Computed values

CaCd<sub>3</sub>F<sub>8</sub> (Pm-3m) by HISS+SOC → E<sub>mix</sub> (ref. CaF<sub>2</sub> and CdF<sub>2</sub>, both Fm-3m) 1.395 meV per atom